DFT results

r2SCAN+U+rVV10 run on spinel Ni2GeO4, temperature: 300 finished: share of the heat-carrying phonons' scattering that is by four-phonon collisions at 300 K by the Boltzmann equation in r2SCAN+U = 2.8 %, free path beyond which half of the heat is carried at 300 K by the Boltzmann equation in r2SCAN+U = 187.4 nm
r2SCAN+rVV10 run on tetragonal BiNa4Cs5 in P4/m, tetragonal finished: density = 2.57 g/cm³, energy above competing phases = 138 meV/atom, cohesive energy = 1.17 eV/atom, states at Fermi level = 0.49 per eV per atom
r2SCAN+rVV10 run on (110)-oriented orthorhombic SnAg3Ge3SiP6 surface in Fmm2, orthorhombic finished: surface energy = 1.2 J/m2
r2SCAN+rVV10 run on orthorhombic GaTlO2 in P212121, orthorhombic finished: magnetic moment = 0.0 μB/atom
DFT-r2SCAN run on rhombohedral TaC in R-3m, rhombohedral finished: theoretical band gap = 0.0 eV
a model fitted to full electron-phonon transport (PBEsol, on bands fitted to HSE06's, with spin-orbit coupling) run on tetragonal Al2AgAsTe2 in I-4m2, tetragonal, carriers: holes (remark: not converged) finished: best power factor with holes, as a mean over directions, by a model fitted to full matrix elements = 11 μW/(cm K²)
DFT-r2SCAN run on orthorhombic K5Te in Pmmn, orthorhombic finished: formation energy = -0.5 eV/atom
DFT-HSE06 run on monoclinic Au2SbAsTe2 in P21, monoclinic finished: theoretical least direct gap = 0.81 eV